{"formula": "Fe3Rh2", "sg": "P4/mmm", "xc": "MACE-MPA-0 (machine-learned potential)", "heat of formation [eV per atom]": 0.0}